r²SCAN gives a (001)-oriented ordered Mg0.5Zn0.5O surface (I41/amd) (8.5 Å thick film) a VBM depth below vacuum of 4.60 eV.
rVV10+SOC gives an atomically thin sheet of neptunium(III) iodide (NpI3) (Cmcm) (thickness 1 layer) a VBM depth below vacuum of 4.89 eV.
HSE predicts that the (100) surface of dimagnesium tricarbide (Mg2C3) (C2/m) (4.7 Å thick film) has a VBM depth below vacuum of 4.66 eV.
SOGGA gives a (11-20)-oriented ordered In0.4Ga0.6As0.2Sb0.8 surface (R3m) (4.4 Å thick film) a VBM depth below vacuum of 4.86 eV.
GGA-PBEsol predicts that a (11-20)-oriented O3-type sodium cobalt oxide surface (8.7 Å thick film) (remark: doubtful) has a VBM depth below vacuum of 3.63 eV.
PBEsol+D3 predicts that a (100)-oriented ordered Mg0.4Hg0.2Zn0.4Se surface (I-4m2) (6.2 Å thick film) has a VBM depth below vacuum of 5.36 eV.
DFT-LDA gives a (100) surface slab of ordered Cd0.6Zn0.4S (thickness ≈ 8 Å, indexed as {110} in the underlying cubic cell, Te substituted for the outermost S) a VBM depth below vacuum of 5.05 eV.
HSE predicts that the (001) surface of AgAuTe (C2/m) (5.6 Å film) has a VBM depth below vacuum of 5.51 eV.
DFT-LDA predicts that the (010) surface of strontium sulphite (SrSO3) (P21/m) (10.5 Å thick film) has a VBM depth below vacuum of 6.01 eV.
r²SCAN gives an atomically thin sheet of digallium triselenide (Ga2Se3) (C2/m) (2 ML) a VBM depth below vacuum of 5.47 eV.
TASK predicts that an atomically thin sheet of ordered MoTe0.25Se0.5S1.25 (remark: doubtful) has a VBM depth below vacuum of 5.45 eV.
DFT-LDA predicts that a (11-20)-oriented LiNbO3-type magnesium metatitanate surface (7.6 Å thick film) has a VBM depth below vacuum of 7.28 eV.
DFT-LDA predicts that an atomically thin sheet of TiMo2S5Se (Cm) (2 ML) has a VBM depth below vacuum of 6.11 eV.
rVV10 predicts that a sheet of ZrSHBr (R3m) (2 layers) (remark: doubtful) has a VBM depth below vacuum of 6.86 eV.
HSE gives the (110) surface of sodium lithium antimonide (NaLi2Sb) (Fm-3m) (12.0 Å thick film) a VBM depth below vacuum of 4.01 eV.
GGA-PBEsol gives the (110) surface of cesium thallium chloride (Cs4TlCl5) (I4) (22.7 Å thick film) a VBM depth below vacuum of 4.91 eV.
r2SCAN+D3(BJ) predicts that a (110)-oriented Nowotny–Juza lithium zinc arsenide surface (4.2 Å thick film) has a VBM depth below vacuum of 4.17 eV.
GGA-PBEsol gives the (100) surface of GaAl2P2Sb (I-4m2) (4.0 Å film) a VBM depth below vacuum of 4.87 eV.
r²SCAN gives the (100) surface of titanium orthosilicate (TiSiO4) (P-421m) (6.6 Å thick film) a VBM depth below vacuum of 8.05 eV.
DFT-LDA predicts that a (110)-oriented Si2CGe surface (Fmm2) (13.0 Å thick film) has a VBM depth below vacuum of 4.91 eV.
HSE predicts that the (010) surface of Bi2Se2Te (Immm) (8.7 Å film) has a VBM depth below vacuum of 5.65 eV.
r²SCAN predicts that a (11-20)-oriented GaBN2 surface (P3m1) (4.3 Å thick film) has a VBM depth below vacuum of 5.38 eV.
GGA-PBEsol gives the (11-20) surface of calcium magnesium telluride (Ca4MgTe5) (R-3m) (6.6 Å thick film) a VBM depth below vacuum of 4.01 eV.
HISS predicts that the (10-11) surface of ecandrewsite (zinc metatitanate) (8.4 Å thick film) has a VBM depth below vacuum of 8.36 eV.